First-principles data

| compound | system | functional | remark | result |
|---|---|---|---|---|
| amorphous SiO2 with 4.1 OH per nm² | reaction O-H* + O-B(NMe2)2* → (O)2B(NMe2)* + HNMe2 (later ligand exchange; following O-H* + B(NMe2)3 → O-B(NMe2)2* + HNMe2; the grafted B is bonded to one O of the surface), 1.45 nm² cell | rev-vdW-DF2//r2SCAN+rVV10 | r2SCAN+rVV10 missed its lab check on barriers; one patch of a glass that a learned potential made | energy barrier 0.56 eV; reverse barrier from the adsorbed products 0.81 eV |
| Si(110), with one H on each top Si atom | etch step (*Si)SiCl3 → *SiCl + SiCl2(g) (SiCl2 leaving; once the site has reacted with 2 HCl), 1.25 nm² cell | rev-vdW-DF2//r2SCAN+rVV10 | r2SCAN+rVV10 missed its lab check on barriers; a higher saddle may lie on the way; a lower path may exist; other bonds change too | activation barrier 0.74 eV |